Calculated properties

With PBEsol, we obtain for the MgCa2S3 (100) surface (Immm) (11.6 Å film) an ionisation energy of 4.59 eV.